Computed values

crystal, space group, case, method, remark, result, expt.
3C-SiC, -, -, HSE06, -, theoretical band gap 2.28 eV, "band gap 2.2 eV (3C, 298 K)"
Ag5CuSn2, Pm, -, r2SCAN, -, density of states within about 0.4 eV of the Fermi level 0.253 states/eV per atom, -
Sn3PbSe3S, "P4/mmm, no. 123", -, PET-OMat-S (machine-learned potential), -, bulk modulus 46 GPa, -
HfTaS2Se2, P2/m, "sheet, 2 layers", PBE+D3(BJ), -, density of states within about 0.2 eV of the Fermi level 0.359 states/eV per atom, -
GeTe, -, "(11-20) film, about 13 Å thick, with Sn for the outermost Ge", PBE, -, mean distance to the nearest neighbour 2.880 Å; height between the outermost atoms 10.95 Å; distance from a replaced site to the nearest atom of the rest of the film 2.960 Å, -
Ge2As2Te5, "P-3m1, no. 164", "silicon replacing arsenic, 25% Si-doped", r2SCAN, -, theoretical gap between filled and empty levels 0.000 eV, -
Fe3Ni(110), "Fm-3m, no. 225", thickness t = 6.0 Å, EAM (force field), -, surface energy 1.57 J/m², -
BaCd2Sb2, -, "(10-11) film, about 7 Å thick (on the ordered crystal's own axes)", LDA, -, electron affinity 3.35 eV, -
Sb2Te3, R-3m, "sheet, 2 layers", r2SCAN+rVV10, -, ionization energy 4.75 eV, -
HfNbC2, P4/mmm, -, r2SCAN, -, lattice constant a 3.225 Å; lattice constant c 4.537 Å; density 10.40 g/cm³; mean distance to the nearest neighbour 2.268 Å; shortest distance between two atoms 2.268 Å, -
AlB2N2P, Cm, "O substituting for N (next to 1 B), 8.33% O", r2SCAN+rVV10, -, theoretical widest gap near the Fermi level 0.675 eV; theoretical gap between filled and empty levels 0.000 eV, -
wolframite-type InTaO4, -, -, r2SCAN+rVV10, -, theoretical widest gap near the Fermi level 4.261 eV; theoretical gap between filled and empty levels 4.261 eV, -
AlInGa4Se3S3, "Cm, no. 8", -, r2SCAN+D3(BJ), -, energy of mixing from In2Ga4Se3S3 and Al2Ga4Se3S3 in the Cm structure 3.690 meV/atom, -
ReTcO6, "P4/mmm, no. 123", "neutral missing oxygen atom (next to 2 Re), cell size N_atoms = 32", PBEsol, -, density of states within about 0.4 eV of the Fermi level 0.311 states/eV per atom, -
PdAu4, C2/m, "(001) surface, 18.0 Å film", EAM (force field), -, surface energy 1.14 J/m², -
InI, -, "thin film exposing the (001) face, ≈12-Å-thick layer", PBEsol, -, ionization energy 5.13 eV, -
MgZn3F8, Immm, -, PBEsol, -, mean electronic relative permittivity 2.449; long-wavelength refractive index (mean over directions) 1.565, -
Al4AsP3, "P-43m, no. 215", -, PET-MAD-S 1.6 (machine-learned potential), -, formation energy -0.70 eV per atom, -
vacancy-ordered double perovskite Rb2SnBr6(111), "Fm-3m, no. 225", thickness t = 12.3 Å, r2SCAN, -, mean distance to the nearest neighbour 2.856 Å; distance between the film's outermost nuclei 9.234 Å; shortest distance between two atoms 2.612 Å, -
Cs2SnBrCl5(100), "I4mm, no. 107", thickness t = 7.4 Å, r2SCAN, doubtful: it includes the strain energy of another functional's geometry, surface energy 0.12 J/m², -
tetragonal ZrO2(100), -, thickness t = 9.1 Å, MACE-MPA-0 (machine-learned potential), -, surface energy 1.26 J/m², "ZrO2 (tetragonal, P42/nmc): mean surface energy 0.9 J/m² (nanostructure, surface enthalpy, nanocrystalline samples, area from XRD crystallite size, oxide melt solution calorimetry)"
C40 CrSi2, P6222, "(0001) surface, 4.2 Å film", AM05, doubtful, work function 4.21 eV, CrSi2 (P6222): work function 3.9 eV (approximate mid-value of reported values)
AgCuAl(11-20), "P3m1, no. 156", thickness t = 7.0 Å, PBEsol, -, density of states within about 0.2 eV of the Fermi level 0.282 states/eV per atom, -
BiSbSe3(100), "Pnma, no. 62", thickness t = 17.4 Å, PBE, doubtful: the cell may not be fully relaxed, distance between the film's outermost nuclei 18.34 Å, -